Simulation summary

CaAg2GeF8 (Cmmm, no. 65), (010)-oriented surface, 11.4 Å thick layer
functional: DFT (r2SCAN)
IP: 6.29 eV

Ag2CdZn3Ga2S8 (P1, no. 1), Cu substitutional on Zn (site 3 of 3), 1/6 substitution
functional: DD-RSH-CAM
remark: doubtful
theoretical widest band gap in the vicinity of the Fermi level: 3.227 eV

intermetallic Mg4Bi3 (I-43d, no. 220), neutral C in an interstitial position, Bi-rich limit, 28-atom supercell
functional: DFT (r2SCAN)
E_f: 2.36 eV

silver rhodium fluoride AgRhF5 (C2/c, no. 15)
functional: DFT-PBEsol
DOS within ~0.4 eV of EF: 0.693 states/eV per atom
spin polarization near EF: -33.78 %
max. atomic spin moment ms: 0.400 Bohr magnetons

intermetallic Ta2Al (I4_1/amd, no. 141), W substitutional on Ta (next to 6 Al and 6 Ta), 1/16 substitution
functional: hybrid DFT (HSE06)
DOS within ~0.4 eV of EF: 0.370 states/eV per atom

molybdenum arsenide MoAs2 (C2/m, no. 12), Si substitutional on Mo, 1/12 substitution
functional: MS0
remark: doubtful: it includes the strain energy of another functional's geometry
ΔE_sub: 3.29 eV

intermetallic Ni3Au2CuSn6 (P-3m1, no. 164), (10-10)-oriented surface, 10.6 Å thick layer
functional: DFT-PBEsol
vacuum work function: 4.42 eV

intermetallic ScTaCr4 (F-43m, no. 216), neutral Cr vacancy defect, vs. pure elements, 24 atoms/cell
functional: DFT-PBEsol
E_f: 3.58 eV

MgRh2 (Fd-3m), Ca substituting for Mg, 1 in 8
functional: DFT-PBEsol
DOS within ~0.4 eV of EF: 1.001 states/eV per atom

intermetallic Sc2RuNi (Fm-3m, no. 225), (110)-oriented surface, 4.4 Å thick layer
functional: PBEsol+DMFT
theoretical band-gap energy: 0.00 eV

USb (Fm-3m)
functional: DFT-PBEsol
DOS within ~0.4 eV of EF: 3.348 states/eV per atom
spin polarization near EF: 82.62 %
max. atomic spin moment ms: 2.232 Bohr magnetons
experimental value: ordered moment = 2.82 μB (rock-salt, for U, neutron scattering)

ZnInAsTe (R3m), (11-20) surface, 10.7 Å film
functional: hybrid DFT (HSE06)
surface formation energy: 0.41 J/m^2

Ca3Ga2O6 (I4/mmm), (101) surface, 7.4 Å film
functional: hybrid DFT (HSE06)
average nearest-neighbor distance ⟨dNN⟩: 1.993 Å
z_max − z_min of the slab's atomic positions: 7.018 Å
shortest interatomic contact: 1.824 Å

Co2NiAl (I-4m2), neutral Ni-on-Co antisite (site 2 of 2), 32-atom cell, from the pure elements
functional: DFT (r2SCAN)
remark: doubtful: it includes the strain energy of another functional's geometry
E_f: -0.18 eV

Rh5CoAl4 (P4/mmm)
functional: DFT (r2SCAN)
magnetic moment: 0.30 μB per atom

cobaltite (CoAsS), Te substitutional on As, 1/8 substitution
functional: DFT (r2SCAN)
net μ_spin per cell: 1 Bohr magnetons
max. atomic spin moment ms: 0.253 Bohr magnetons

VCr2 (Fd-3m)
functional: DFT (r2SCAN)
DOS within ~0.4 eV of EF: 1.144 states/eV per atom

chalcopyrite ZnGeP2, Ir substitutional on Zn, 1/8 substitution
functional: DFT-PBEsol
remark: doubtful
net μ_spin per cell: 0.116 Bohr magnetons
max. atomic spin moment ms: 0.019 Bohr magnetons

HgMg2Se2Te (P3m1, no. 156)
functional: hybrid DFT (HSE06)
average electron effective mass: 0.13 mₑ

TeSe2 (C2, no. 5), neutral interstitial Te, Te-rich limit, 24-atom supercell
functional: r²SCAN+D3(BJ)-ATM
E_f: 1.75 eV

intermetallic Mn3Al10 (P6_3/mmc, no. 194), Ga substitutional on Al (13-fold site), 1/20 substitution
functional: hybrid DFT (HSE06)
DOS within ~0.4 eV of EF: 0.347 states/eV per atom
spin polarization near EF: -1.97 %
net μ_spin per cell: 18.72 Bohr magnetons
max. atomic spin moment ms: 3.530 Bohr magnetons

MgGeAs2 (I-42d), Se substituting for Ge, 1 in 8
functional: hybrid DFT (HSE06)
theoretical widest band gap in the vicinity of the Fermi level: 0.705 eV
theoretical E_gap (HOMO-LUMO): 0.705 eV

tungsten arsenide WAs2 (C2/m, no. 12), (010)-oriented surface, 4.9 Å thick layer
functional: hybrid DFT (HSE06)
remark: doubtful: it includes the strain energy of another functional's geometry
surface formation energy: 1.60 J/m^2

VNbCSn (P-6m2, no. 187)
functional: SevenNet-l3i5 (machine-learned potential)
lowest ω_opt(Γ) (< 0 if imaginary): 49.62 1/cm